DFT results

Within r2SCAN+SOC, TaPd8 (No. 139) is found to have a density of states within about 0.2 eV of the Fermi energy of 0.689 states/eV per atom.